Calculated properties

Q: What does DFT (r2SCAN) give for Pt5AgSi(113) (P4/mmm)?
A: The work function is 5.23 eV.

Task: estimate the RPA on RPBE's orbitals, for r2SCAN's lowest face result for NiGaSi (F-43m).
Answer: surface energy by the RPA 1.56 J/m²

Task: estimate the r2SCAN+U result for triclinic ZnMoO4.
Answer: density 4.34 g/cm³ and energy above competing phases 7 meV/atom
Experimentally, it has a density of 4.34 g/cm³.

Task: estimate the r2SCAN+rVV10 result for Li2CaGeO4(101) (I-42m).
Answer: surface energy 1.29 J/m²

Task: estimate the r2SCAN+rVV10 result for AgCdAlTe3 (Cm).
Answer: volume 31.7 Å³ per atom

Task: estimate the PBEsol against the same mixture relaxed again result for Zr5Al2C3 (R-3m) (compare: mixture).
Answer: energy in PBEsol above the mixture of its competing phases 11 meV per atom

Q: What does DFT (r2SCAN) give for Zr4TiN5 (I4/m)?
A: The density is 6.91 g/cm³, the energy above competing phases is 49 meV/atom, the cohesive energy is 7.03 eV/atom and the states at Fermi level is 0.37 per eV per atom.

Task: estimate the DFT (r2SCAN) result for Ta3Nb2B6 (Cmmm).
Answer: bulk modulus 295 GPa

Task: estimate the r2SCAN+rVV10 result for C6O10N10F2(10-1) (P21/c).
Answer: surface energy 0.13 J/m²

Task: estimate the DFT (r2SCAN) result for Ag2WO4 (P-1).
Answer: magnetic moment 0.00 μB per atom

Task: estimate the hybrid DFT (HSE06) result for P2S7 (P21/c).
Answer: calculated least direct gap 3.00 eV

Task: estimate the DFT (r2SCAN) result for the V_Cu (q = 0) defect in Na2CuP (Cmcm) (Cu-rich conditions).
Answer: formation energy 1.50 eV